Computed values

ωB97M-V//PBE0-D3(BJ) predicts that the gas-phase reaction Ag(dmap) → Ag + dmap (dmap: 1-dimethylamino-2-propoxo) (remark: not checked against measurements) has a bond dissociation enthalpy at 298 K of 225.6 kJ/mol, a Gibbs energy of reaction at 298 K and 1 bar of 185 kJ/mol, a Gibbs energy of reaction at 500 K and 1 bar of 156 kJ/mol and a Gibbs energy of reaction at 700 K and 1 bar of 128 kJ/mol.
PBE0-D3(BJ) gives the gas-phase reaction IrCp(CO)(PF3) → IrCp(PF3) + CO (remark: not checked against measurements) a bond dissociation enthalpy at 298 K of 307.7 kJ/mol and a reaction entropy at 298 K and 1 bar of 167 J/(mol K).